rev-vdW-DF2 run on HfIn2, (001) film, about 13 Å thick finished: mean density of states in a window of roughly ±0.2 eV centred on EF = 0.439 states/eV per atom
r²SCAN+D3(BJ) run on AuGaS2 [No. 166], (11-20) face, 3.6 Å film finished: electron affinity χ = 3.62 eV
r²SCAN run on Cs2CuNiAs2 [P1] finished: crystal density = 4.832 g/cm3, average nearest-neighbor distance ⟨dNN⟩ = 2.710 Å, average distance between Cu and its 5 nearest neighbours = 2.392 Å, average distance between Ni and its 5 nearest neighbours = 2.379 Å
GGA-PBEsol run on NiPt4Si3Sr2 [No. 115], neutral V_Si (4-fold site), 30-atom cell finished: mean density of states in a window of roughly ±0.4 eV centred on EF = 0.627 states/eV per atom
DFT-LDA run on breyite (calcium metasilicate), Sr_Ca (site 1 of 3), 1 in 6 finished: calculated largest energy gap near the Fermi level = 4.640 eV, calculated HOMO-LUMO gap = 4.640 eV
DFT-LDA run on WNbS4 [P-6m2], neutral Nb vacancy, 24-atom cell, from the pure elements (remark: doubtful: it includes the strain energy of another functional's geometry) finished: E_form = 5.92 eV
r²SCAN run on Au6CsFrSe4 [No. 12] (remark: doubtful) finished: conduction-band effective mass = 0.35 mₑ
HSE run on β-tungsten diphosphide, Sr_W, 1 in 12 finished: mean density of states in a window of roughly ±0.4 eV centred on EF = 0.175 states/eV per atom
r²SCAN run on BaAu2Sn [P63/mmc], Cu substituting for Au, 25% Cu finished: mean density of states in a window of roughly ±0.4 eV centred on EF = 0.394 states/eV per atom
r²SCAN+D3(BJ) run on PdNb2Se2S4 [C2/m] finished: average distance between S and its 3 nearest neighbours = 2.478 Å, average distance between Se and its 3 nearest neighbours = 2.566 Å
r²SCAN+rVV10 run on CaCrP2O7 [P-1], neutral O vacancy (site 1 of 7), 44-atom cell (remark: not the ground state) finished: net spin magnetisation per cell = 16 μB, maximum spin magnetic moment on a single atom = 3.305 μB
GGA-PBEsol run on La7Bi3N2 [I4/mmm], Fe substituting for Bi (9-fold site), 1 in 6 finished: substitutional energy = 3.57 eV
r²SCAN run on FePd2O6, sheet (remark: doubtful: the cell's symmetry or starting geometry may have kept it from a lower structure) finished: vacuum work function = 7.22 eV
MACE-MPA-0 (machine-learned potential) run on Al3CoNiRh [No. 99] finished: minimum optical phonon frequency ω_min at the Γ point (imaginary modes negative) = 117.3 1/cm
GGA-PBEsol run on diyttrium carbide electride [No. 166], neutral V_Y, 36-atom cell, C-rich finished: E_form = 3.03 eV
DFT-LDA run on MnSn2O2Cl2 [C2/m], sheet, 2 layers (remark: not the ground state) finished: magnetic moment = 0.71 μ_B/atom